Computed values

formula, space group, system, method, remark, result, lab value
La3O3Se, C2/m, (100) surface, r²SCAN, -, surface energy per unit area 0.5 J/m², -
In31RhS32Te16 (20-1), "Cm, no. 8", -, r²SCAN, may be polar, surface energy per unit area 0.4 J/m², -
CEr2O, "R-3m, no. 166", -, HSE06, 4f levels left out, calculated Eg (direct) 0.55 eV, -
Ca4CoO6, R-3c, (11-20) surface, r2SCAN+U, -, adsorption energy of atomic hydrogen on a surface anion -1.82 eV, -
NiSbS3, C2/m, -, r2SCAN+rVV10, -, exfoliation energy 26.6 meV Å⁻²; E_exf (no vdW term) 9.54 meV Å⁻², -
AgTe2Y, "P-42_1m, no. 113", -, r2SCAN+rVV10, -, ρ 6.40 g cm⁻³; energy relative to competing phases 2 meV atom⁻¹; cohesive energy (E_coh) 4.21 eV atom⁻¹, "density = 6.45 g/cm³ (tetragonal, AgGdTe2 type, X-ray)"
O16RuSn7, "R-3, no. 148", -, r2SCANh, -, volume per atom 11 Å3/atom, -
AlGa3Zr3, "Cmcm, no. 63", -, r²SCAN, -, mean formation energy of a set of vacancies 2.32 eV, -